[r2SCAN+D4] rhombohedral PtTe in #166: energy of formation = -0.38 eV per atom